{"compound": "MoTa12W5", "space_group": "P-1", "system": "far pair", "method": "HSE", "remark": "doubtful: it includes the strain energy of another functional's geometry", "interaction energy of the pair (negative for attraction) [eV]": -0.009}
{"compound": "Pt16Sn2W9", "space_group": "C2", "system": "far pair", "method": "HSE", "remark": "doubtful: it includes the strain energy of another functional's geometry", "interaction energy of the pair (negative for attraction) [eV]": 0.260}
{"compound": "Pt8Sn7Zr", "space_group": "C2/m", "system": "close pair", "method": "GGA-PBEsol", "remark": "doubtful", "interaction energy of the pair (negative for attraction) [eV]": -0.009}
{"compound": "Al7La4NiPd6Pt2", "space_group": "C2", "system": "close pair", "method": "r2SCAN+SOC", "remark": "doubtful: it includes the strain energy of another functional's geometry", "interaction energy of the pair (negative for attraction) [eV]": -0.046}